Computed values

VMnO4 (Imma), (001)-oriented surface, terminated by 2 O over V by r²SCAN+U -> isotropic part of the surface stress tensor (positive for tension) 0.4 N/m
B2 RuAl (Pm-3m), dilute Sn solute by r2SCAN (remark: it replaces Al) -> solution enthalpy at the solid solubility limit 0.20 eV, solute relaxation volume 6.6 Å³ per solute atom, strongest solute–vacancy binding energy among neighboring sites 0.31 eV
alpha-CrSr2O4, (001)-oriented surface, terminated by O over Sr by r²SCAN+U -> isotropic part of the surface stress tensor (positive for tension) 1.2 N/m
Ag2ZnSnTe3S (Cm), (010) surface, ending in Ag over Te by r²SCAN+rVV10 -> E_vac − E_F 5.28 eV